Calculated properties

According to DFT-PBEsol, HfZrN₂ (space group No. 123) has an elastic constant C13 of 114.9 GPa, an elastic constant C33 of 618.5 GPa, an elastic constant C44 of 122.4 GPa, a Poisson's ratio (Hill average) of 0.253, a longitudinal speed of sound in a polycrystal of 6.846 km/s and a transverse speed of sound in a polycrystal of 3.936 km/s.